First-principles data

Calculations on MgZnSeTe (Cc) with PBEsol+D3(BJ) (remark: doubtful: it includes the strain energy of another functional's geometry) yield a ΔHf of -0.63 eV per atom.
Calculations on InLa6Tl3 (Pmm2) with r²SCAN yield a crystallographic density Dx of 7.863 g/cm3, an average distance from each atom to its closest neighbor of 3.194 angstrom, a cell length a of 5.213 angstrom, a b lattice parameter of 8.549 angstrom, a length of lattice vector c of 7.399 angstrom and an average distance d_avg from In to the 9 nearest atoms of 3.377 angstrom.